Calculated properties

According to PET-MAD-S 1.6 (machine-learned potential), V4ZrC4 (I4/m) has a bulk modulus of 203 GPa.

At the Stillinger-Weber (force field) level, Hg2Zn2Se3Te (C2) shows a volume of 26.7 Å³ per atom.

According to r²SCAN, Ba3Mg3In2Ga (P-62m) (+1% (11-20) biaxial strain) has a strain normal to the (11-20) plane of -0.994 %.

According to r²SCAN, MgScSi6 (P4/mmm) has a bulk modulus of 84 GPa.

At the HSEsol level, Ga2AlNP2 (P3m1) shows a computed band gap of 0.00 eV.

According to PET-OMat-S (machine-learned potential), In4HgTe3 (Cmmm) has a volume of 31.2 Å³ per atom.

According to SOGGA, La2ScFeO6 (P-6m2) has a formation energy of -2.57 eV per atom.

According to PET-OMAD-S+D3(BJ) (machine-learned potential), BeZn2Te3 (Cmc2_1) has a volume of 24.9 Å³ per atom.

At the mBEEF level, Fe2WCSn (P4/mmm) (-2% (001) biaxial strain) shows a density of states within about 0.2 eV of the Fermi level of 0.537 states/eV per atom, a spin polarisation near the Fermi level of -57.19 % and a largest spin moment on one atom of 2.069 μB.

At the PET-OMat-S (machine-learned potential) level, V10Ru (C2/m) (+2% (001) biaxial strain) shows an energy relative to the unstrained cell of 4.194 meV/atom and a mean in-plane stress, positive in tension of 2.695 GPa.

At the r²SCAN level, Ca2Co2N3 (C2/m) (at 10 gigapascals) shows a net magnetic moment of 0.21 μB per atom.

According to GGA-PBEsol, PbSbNO2 (P4/mmm) has a lowest optical phonon at the zone centre (negative if imaginary) of -147.0 cm⁻¹.

According to r²SCAN, Sn4S6SeTe (R3m) (+5.4% shear strain between [11-20] and [0001]) has an energy relative to the unstrained cell of 6.073 meV/atom and a shear stress of 1.413 GPa.

At the r²SCAN level, Tl2SeCl4Br2 (I4/mmm) (+1.5% (001) biaxial strain) shows a hole mass (harmonic mean over directions) of 2.174 m_e, an energy relative to the unstrained cell of 0.838 meV/atom and a mean in-plane stress, positive in tension of 0.367 GPa.

At the GGA-PBEsol level, Fr2NaLiS2 (P-4m2) (remark: without LO-TO splitting) shows a highest zone-center phonon frequency of 294 cm⁻¹.

According to HSE06, Sc3Co2Ag3 (P-62m) has a density of states within about 0.2 eV of the Fermi level of 0.540 states/eV per atom, a shear modulus (Hill average) of 40.69 GPa, a Young's modulus (Hill average) of 107.2 GPa, an elastic constant C11 of 161.7 GPa, an elastic constant C12 of 84.06 GPa and an elastic constant C13 of 60.34 GPa.